DFT results

## MoCl5* + BH2* → MoCl4* + BH2Cl* on Mo(110)
optB88-vdW//rev-vdW-DF2 results
remark: this method puts whole depositions too far uphill
reaction energy (each species adsorbed separately): -0.50 eV

## ligand-loss step (cyclo[CCHCHCHCH])Ir(COD)(ad) → cyclo[CCHCHCHCH](ad) + Ir(COD)(ad) on the (111) facet of Ir, cod: 1,5-cyclooctadiene
RPBE//rev-vdW-DF2 results
remark: this method puts whole depositions too far uphill
reaction energy (each species adsorbed separately): 0.31 eV

## dissociation of adsorbed Ru(CH2CHCH) into Ru* and CH2CHCH* on Ru(0001)
rev-vdW-DF2 results
remark: this method puts whole depositions too far uphill
reaction energy (each species adsorbed separately): -0.15 eV

## methyl-functionalized amorphous SiO2 (model of SiOCH) with 2.8 Si-CH3/nm² and 1.4 OH/nm², reaction O-H* + Ru(tmm)(CO)3 → O-Ru(CO)3(tmm·H)* (Ru(tmm)(CO)3 = tricarbonyl(trimethylenemethane)ruthenium), 1.45 nm² cell
r²SCAN+rVV10 results
remark: not checked against measurements; one patch of a glass that a learned potential made; the slab may have a lower form
reaction energy (from the separated reactants to the adsorbed products): -0.82 eV

## CH3NCH* fragmentation step giving CH3N* + CH* on an W(110) slab
RPBE//rev-vdW-DF2 results
remark: not checked against measurements
reaction energy (each species adsorbed separately): -1.30 eV

## CCHCHCCHCO* fragmentation step giving CHCCHCHC* + CO* on an Rh(211) slab
optB88-vdW//rev-vdW-DF2 results
remark: not checked against measurements
reaction energy (each species adsorbed separately): -0.80 eV

## otherwise clean Si(001)-2×1 with one P atom substituted at the nearest equivalent top-layer site that is not bonded to the site, reaction BH2* → BH* + H* (decomposition of an adsorbed fragment; the group's H moves to a surface Si atom that is three or more bonds from its site, and its B atom bonds to a surface Si atom that is two bonds from its site) at the two atoms of one dimer (Si-BH2 and Si-H), 2.36 nm² cell
HSE06-D3(BJ)//r²SCAN+rVV10 results
remark: not checked against measurements; a bare dimer is flat rather than buckled in some state; the surface rearranged as it relaxed
reaction energy: -0.42 eV
reaction energy (to the product, at the best site found): -0.67 eV

## amorphous HfO2 surface bearing 6.7 OH groups per nm², reaction [C4H9O3P]H* + HfCp(NMe2)3 → [C4H9O3P]Hf(C5H5)(NMe2)2* + HNMe2 (HfCp(NMe2)3 = (cyclopentadienyl)tris(dimethylamido)hafnium) at a full inhibitor layer of butylphosphonic acid (bound by BuPO3H2 + OH* → PC4H10O3* + H2O; 3.3 per nm²), less one molecule per cell,, 1.19 nm² cell
ωB97M-V//r²SCAN+rVV10 results
remark: not checked against measurements; one patch of a glass that a learned potential made
reaction energy (from the separated reactants to the adsorbed products): -1.66 eV
reaction energy (from the separated reactants to the separated products): -1.39 eV

## Ta(NH)Br5* + H* → Ta(NH)Br4* + HBr* on the N-terminated ε-TaN(10-11) surface
rev-vdW-DF2 results
remark: this method puts whole depositions too far uphill
reaction energy (each species adsorbed separately): -0.12 eV

## the reaction CH3CHCH* → CH3CCH* + H* on Cu(111)
optB88-vdW//rev-vdW-DF2 results
remark: not checked against measurements
reaction energy (each species adsorbed separately): 0.20 eV

## Nb(110) + 3.3 Cl nm⁻² (terrace), etch step *NbCl4 + *Cl → NbCl5(g) (the Nb is an adatom, and takes Cl from the terrace), 1.23 nm² cell
RPBE//r²SCAN+rVV10 results
remark: not checked against measurements; its electronic state is in doubt
reaction energy (to the adsorbed product in its lowest form found): 0.71 eV
desorption energy of the gaseous product (from its lowest adsorbed form found): 3.25 eV

## Si(111) with a single hydrogen atom chemisorbed on each first-layer silicon atom, etch step (*Si)3Si• + XeF2(g) → (*Si)3SiF + XeF(g) (the dangling bond taking F from XeF2), 1.15 nm² cell
r²SCAN+rVV10 results
remark: not checked against measurements; other bonds change too
reaction energy (from the separated reactants to the adsorbed products, before desorption): -6.01 eV

## SiBr4* → SiBr3* + Br* on the Si-terminated tetragonal MoSi2(112) surface
RPBE//rev-vdW-DF2 results
remark: not checked against measurements
reaction energy (each species adsorbed separately): -1.53 eV